According to HSE06 on r²SCAN geometries, an In atom (neighbours O at 2.03, 2.04, 2.13, 2.34 and 2.54 Å; nearest metal Zn at 3.28 Å; 2.59 Å from the defect) at an O vacancy (charge +1; the missing O was bonded to 1 In, 1 Ga and 2 Zn; nearest metals Ga at 1.8 Å, Zn at 2.1 Å, Zn at 2.5 Å, In at 2.6 Å and Ga at 3.5 Å) in a-InGaZnO4 cooled at a rate of 3 × 10¹² K/s (remark: a learned potential made the glass; it may ionize in a larger cell; this form is never the stable one in HSE06) has a net s spin on the atom (in its PAW sphere) of 0.003 electrons, a net p spin on the atom (in its PAW sphere) of 0.000 electrons and a net d spin on the atom (in its PAW sphere) of 0.001 electrons.